First-principles data

compound, space group, theory, heat of formation [eV/atom]
orthorhombic Al2Te2Se, Cmc2_1, r2SCAN+rVV10, -0.64
tetragonal Mg6SbAsN2, P4/mmm, r2SCAN+rVV10, -0.85